Simulation summary

Fm3̄m NaBr (100)/Fm3̄m NiO (100) by r2SCAN+rVV10 → interface separation energy 0.414 J/m^2, d_min (film–substrate) 3.03 angstrom, interfacial dipole energy -0.717 eV
P6₃/mmc Mg (0001)/P4/nmm ZrSiS (001) by r2SCAN+rVV10 → interface separation energy 0.762 J/m^2, d_min (film–substrate) 2.45 angstrom, work function of the film minus that of the substrate -0.951 eV